According to PBEsol, thortveitite-type Lu2Si2O7 (at 16 GPa) has a lowest zone-center optical phonon frequency (negative if imaginary) of 85.21 cm-1, an ε∞ (isotropic average) of 3.434 and a static refractive index n(0) averaged over directions of 1.853. In experiments on Lu2Si2O7 (C2/m), the refractive index is 1.74 (Ce-doped).